Calculated properties

AuSn₂In (P4/mmm) by r²SCAN -> calculated band gap E_g 0.00 eV
InGa₃As₂Sb₂ (Amm2) by PET-OMAD-S (machine-learned potential) -> formation energy per atom -0.16 eV atom⁻¹
ScPt₅Al₂ (I4/mmm) by PET-OMat-S (machine-learned potential) -> mean atomic volume 15.4 Å^3/atom
AuIn2Sn (I-4m2) by PBEsol -> formation energy per atom 0.00 eV atom⁻¹
L12 TiPd₃, under biaxial strain of +0.75% in the (111) plane by PBEsol (remark: doubtful: the average over energy may be far from the value at the Fermi level itself, and can even change the other way) -> electronic DOS in a window of about ±0.2 eV centered on the Fermi energy 0.573 states/eV per atom
Sr₂ThLi₂S₅ (C2/m) by HSE06 -> density ρ 4.169 g/cm^3, average nearest-neighbor distance ⟨d_NN⟩ 2.648 Å, unit-cell parameter a 13.45 Å, unit-cell parameter b 4.065 Å, unit-cell parameter c 9.936 Å, conventional-cell β 121.5 deg
Au₃TaTe₄ (P4̄3m) by r²SCAN -> formation energy per atom -0.25 eV atom⁻¹
KNaCdSnS₄ (I4̄) by WC (remark: doubtful: it includes the strain energy of another functional's geometry) -> formation energy per atom -0.84 eV atom⁻¹
HgZnCdSe₃ (Cc), +1% axial strain in the [010] direction by WC (remark: doubtful: the gap is so narrow that the bands may be crossed or inverted) -> calculated minimum direct band gap 0.046 eV
GaAlN₂ (P3m1) by DD-RSH-CAM -> calculated band gap E_g 4.81 eV
RhAlCu₄ (P4/mmm) by PET-OMAD-S (machine-learned potential) (remark: without LO-TO splitting) -> top zone-centre optical mode 308 cm⁻¹
InGa2Al2As5 (R3m) by PBEsol -> single-crystal elastic constant C13 34.92 GPa, single-crystal elastic constant C33 134.7 GPa, single-crystal elastic constant C44 32.80 GPa, ν_VRH 0.265, H_V (empirical estimate) 5.640 GPa, longitudinal sound speed in the polycrystalline material 4.947 km/s
CsHO (Cmc2₁), at the lattice parameters of FrHO by HSE06 -> calculated band gap E_g 5.12 eV
Ta4NbW (Amm2) by PET-OMAD-S (machine-learned potential) -> transverse sound velocity v_t of the polycrystalline aggregate 1.498 km/s, Debye temperature Θ_D from the average sound velocity 195.5 K
Cd₂ZnF₆ (P3̄m1) by HSE06 -> calculated minimum direct band gap 4.746 eV
ScZrN (P6̄m2) by r²SCAN -> formation energy per atom -1.39 eV atom⁻¹